Computed values

Task: estimate the PBEsol+DMFT result for IrFe8 (I4/mmm, tetragonal).
Answer: highest long-lived on-site d-electron moment in the paramagnetic (PM) phase 2.139 μB and largest instantaneous d-shell moment m_inst 2.532 μB

Task: estimate the PBEsol+DMFT result for GaCr6As (Pm-3, cubic).
Answer: highest long-lived on-site d-electron moment in the paramagnetic (PM) phase 0.198 μB and largest instantaneous d-shell moment m_inst 1.972 μB

Q: What does PBEsol+DMFT give for the (100) facet of Ni2Hf2Mg (P4/mbm, tetragonal) (film 3.6 angstroms in thickness)?
A: The highest long-lived on-site d-electron moment in the paramagnetic (PM) phase is 0.051 μB, the largest instantaneous d-shell moment m_inst is 1.022 μB and the quasiparticle mass enhancement is 1.065.

Q: What does PBEsol+DMFT give for Cu2YO4 (I41/a, tetragonal)?
A: The highest long-lived on-site d-electron moment in the paramagnetic (PM) phase is 0.324 μB and the largest instantaneous d-shell moment m_inst is 0.863 μB.

Q: What does PBEsol+DMFT give for V4Ag3CuO12 (Immm, orthorhombic)?
A: The highest long-lived on-site d-electron moment in the paramagnetic (PM) phase is 0.804 μB and the largest instantaneous d-shell moment m_inst is 1.516 μB.

Q: What does PBEsol+DMFT give for the (001) facet of Au8V (I4/mmm, tetragonal) (film 4.0 angstroms in thickness) (remark: not the ground state)?
A: The highest long-lived on-site d-electron moment in the paramagnetic (PM) phase is 3.426 μB and the largest instantaneous d-shell moment m_inst is 3.540 μB.

Task: estimate the PBEsol+DMFT result for GaFe2Mn (Immm, orthorhombic).
Answer: highest long-lived on-site d-electron moment in the paramagnetic (PM) phase 1.867 μB and largest instantaneous d-shell moment m_inst 2.616 μB

Task: estimate the PBEsol+DMFT result for the (110) facet of CuRuNb (I4mm, tetragonal) (film 4.6 angstroms in thickness).
Answer: highest long-lived on-site d-electron moment in the paramagnetic (PM) phase 0.157 μB, largest instantaneous d-shell moment m_inst 1.747 μB and quasiparticle mass enhancement 1.141

Q: What does PBEsol+DMFT give for the (110) facet of L10 NiCo (film 8.6 angstroms in thickness)?
A: The highest long-lived on-site d-electron moment in the paramagnetic (PM) phase is 1.685 μB and the largest instantaneous d-shell moment m_inst is 1.895 μB.

Q: What does PBEsol+DMFT give for Cr4SnS8 (F-43m)?
A: The highest long-lived on-site d-electron moment in the paramagnetic (PM) phase is 3.066 μB and the largest instantaneous d-shell moment m_inst is 3.290 μB.

Q: What does PBEsol+DMFT give for NiPt3Si4Ge4 (P4/mmm)?
A: The highest long-lived on-site d-electron moment in the paramagnetic (PM) phase is 0.034 μB, the largest instantaneous d-shell moment m_inst is 0.976 μB and the quasiparticle mass enhancement is 1.013.

Task: estimate the PBEsol+DMFT result for Ta4VTiHf2Ge4 (Amm2, orthorhombic).
Answer: highest long-lived on-site d-electron moment in the paramagnetic (PM) phase 0.501 μB, largest instantaneous d-shell moment m_inst 2.022 μB and quasiparticle mass enhancement 1.166

Task: estimate the PBEsol+DMFT result for the point defect Mn_B in low-pressure Mg3BN3 (1 in every 6 substituted).
Answer: highest long-lived on-site d-electron moment in the paramagnetic (PM) phase 3.962 μB and largest instantaneous d-shell moment m_inst 4.082 μB

Q: What does PBEsol+DMFT give for the (11-20) facet of RhMg2Sr (R3m, rhombohedral) (film 6.9 angstroms in thickness)?
A: The highest long-lived on-site d-electron moment in the paramagnetic (PM) phase is 0.032 μB, the largest instantaneous d-shell moment m_inst is 0.855 μB and the quasiparticle mass enhancement is 1.026.

Task: estimate the PBEsol+DMFT result for a (10-10)-oriented film of CuZr6As2 (≈13-Å-thick layer with the outermost Zr substituted by Ti, indices in the ordered crystal's lattice basis).
Answer: highest long-lived on-site d-electron moment in the paramagnetic (PM) phase 0.528 μB, largest instantaneous d-shell moment m_inst 1.696 μB and quasiparticle mass enhancement 1.147

Task: estimate the PBEsol+DMFT result for ZnNiY2O6 (R-3, rhombohedral).
Answer: highest long-lived on-site d-electron moment in the paramagnetic (PM) phase 0.034 μB and largest instantaneous d-shell moment m_inst 1.183 μB

Q: What does PBEsol+DMFT give for the point defect v_Pd⁰ (12-fold site) in BiPd5Mn (P4/mmm, tetragonal) (calculated in a cell of 28 atoms)?
A: The highest long-lived on-site d-electron moment in the paramagnetic (PM) phase is 4.156 μB and the largest instantaneous d-shell moment m_inst is 4.227 μB.

Q: What does PBEsol+DMFT give for AlIrFeMn (R3m, rhombohedral)?
A: The highest long-lived on-site d-electron moment in the paramagnetic (PM) phase is 3.045 μB and the largest instantaneous d-shell moment m_inst is 3.317 μB.

Q: What does PBEsol+DMFT give for the point defect Sn_V in VNiO4 (Imma, orthorhombic) (1 in every 6 substituted)?
A: The highest long-lived on-site d-electron moment in the paramagnetic (PM) phase is 1.006 μB and the largest instantaneous d-shell moment m_inst is 1.419 μB.

Task: estimate the PBEsol+DMFT result for the point defect Li_Ag in AgNiCo2 (I4/mmm, tetragonal) (1 in every 9 substituted).
Answer: highest long-lived on-site d-electron moment in the paramagnetic (PM) phase 1.493 μB and largest instantaneous d-shell moment m_inst 1.816 μB

Task: estimate the PBEsol+DMFT result for Al2Ni2Co (R-3m, rhombohedral).
Answer: highest long-lived on-site d-electron moment in the paramagnetic (PM) phase 0.323 μB, largest instantaneous d-shell moment m_inst 1.403 μB and quasiparticle mass enhancement 1.575

Q: What does PBEsol+DMFT give for a (0001)-oriented film of CuPt2 (thickness ~13 Å, Pd replacing the outermost Pt atoms)?
A: The highest long-lived on-site d-electron moment in the paramagnetic (PM) phase is 0.046 μB, the largest instantaneous d-shell moment m_inst is 0.591 μB and the quasiparticle mass enhancement is 1.022.

Q: What does PBEsol+DMFT give for vanadium replacing tungsten in hP12-WB2 (P63/mmc, hexagonal) (1 in every 16 substituted)?
A: The highest long-lived on-site d-electron moment in the paramagnetic (PM) phase is 0.140 μB and the largest instantaneous d-shell moment m_inst is 1.784 μB.

Task: estimate the PBEsol+DMFT result for PdCoSb2 (P-3m1, trigonal).
Answer: highest long-lived on-site d-electron moment in the paramagnetic (PM) phase 0.191 μB, largest instantaneous d-shell moment m_inst 1.358 μB and quasiparticle mass enhancement 1.273